Computed values

| compound | space group | case | functional | ΔE_ads of undissociated N₂ (relaxed and computed with an ML potential) [eV] |
|---|---|---|---|---|
| orthorhombic tantalum tungsten boride (TaWB₂) | Pmmn | (001) slab | PET-MAD | -0.74 |
| monoclinic cerium iridium boride (CeIr₃B) | Cm | (001) slab | PET-MAD | -1.32 |